monoclinic Al2PtCo (space group #4); PBEsol+DMFT; calculated band gap: 0.00 eV
La2Ni3 (space group Cmce); GGA-PBEsol; calculated band gap: 0.00 eV
orthorhombic AuPt3 (space group #47), (110) slab, 6.9 Å film; HSE06 hybrid DFT; calculated band gap: 0.00 eV
tetragonal Au2Pd5Sb (space group #139), (100) slab, 8.2 Å film; r2SCAN meta-GGA; calculated band gap: 0.00 eV
BiSb2GaTe6 (space group Cm), sheet, 1 layer; HSE06+D3; calculated band gap: 0.86 eV
orthorhombic ZnLi2GeS4 (space group #42); r2SCANh; calculated band gap: 3.33 eV [observed: ZnLi2GeS4 (α, orthorhombic): band gap 4.07 eV]
orthorhombic NiFe2Te2 (space group #72), isolated sheet, 2 layers; r2SCAN+rVV10; calculated band gap: 0.00 eV
rhombohedral Pt2HfS6 (space group #148), isolated sheet, 3 layers; optB88-vdW; calculated band gap: 1.42 eV
rhombohedral FrICl2 (space group #166); HSE06 hybrid DFT; calculated band gap: 3.48 eV
monoclinic SnCuPt4 (space group #12), (100) slab, 6.6 Å film; BEEF-vdW; calculated band gap: 0.00 eV
monoclinic Ta3Zr5C4 (space group #8); HSE12s; calculated band gap: 0.00 eV
tetragonal Li2RbF3 (space group #139), (100) slab, 3.9 Å film; HSE06 hybrid DFT; calculated band gap: 7.46 eV
hexagonal Pd3Pt (space group #187); HSE06 hybrid DFT; calculated band gap: 0.00 eV
orthorhombic GaIrGe2 (space group #63), (010) slab, 12.8 Å film; HSE06 hybrid DFT; calculated band gap: 0.00 eV
triclinic Bi3Sb3S4Te5 (space group #1); HSE06+D3; calculated band gap: 1.05 eV
monoclinic BiBa2SbO6 (space group #12), (010) slab, 6.0 Å film; HISS; calculated band gap: 4.36 eV
tetragonal GaTi (space group #141), (001) slab, 19.2 Å film; r2SCAN meta-GGA; calculated band gap: 0.00 eV
Mo2S3Te (space group C2/m), sheet, 3 layers; HSE12s; calculated band gap: 1.15 eV
tetragonal AgPd2Ca3 (space group #123), (110) slab, 10.0 Å film; HSE06 hybrid DFT; calculated band gap: 0.00 eV
Sn2HfSiO6 (space group R3), sheet, 4 layers; HSE06 hybrid DFT; calculated band gap: 2.79 eV
AlBN2 (space group P-4m2), (100) surface, 12.6 Å film; TASK; calculated band gap: 3.46 eV
tetragonal BPSe4 (space group #82), (100) slab, 8.4 Å film; optB86b-vdW; calculated band gap: 0.15 eV
trigonal Nb3TiC2As2 (space group #156); GGA-PBEsol; calculated band gap: 0.00 eV
orthorhombic NbZr3N3 (space group #63), (110) slab, 12.6 Å film; HSE06 hybrid DFT; calculated band gap: 0.00 eV
trigonal TlBeSbCl6 (space group #143); rVV10; calculated band gap: 3.55 eV
orthorhombic Al4Rh2Ir (space group #65); PBEsol+DMFT; calculated band gap: 0.00 eV
tetragonal RhIrBaB2 (space group #119); HSE12s; calculated band gap: 0.00 eV
A15 Nb3Te; M06-SX; calculated band gap: 0.00 eV [observed: band gap 0 eV (A15, a metal, no gap)]
tetragonal BiGa2Sb (space group #115); MS2; calculated band gap: 0.00 eV
orthorhombic ZnTeMoO6 (space group #18); HSE06+D3; calculated band gap: 4.26 eV
orthorhombic PtGeTe (space group #29), (010) slab, 12.6 Å film; DFT-LDA; calculated band gap: 0.00 eV
Rb2AgNbS4 (space group Fddd), (010) surface, 13.5 Å film; HSE06 hybrid DFT; calculated band gap: 2.67 eV